compound & space group & method & calculated minimum direct band gap [eV] & bandgap calculated with spin–orbit coupling (SOC) [eV] \\
\hline
AgSbSe & Pnma & HSE06 & 0.63 & 0.48 \\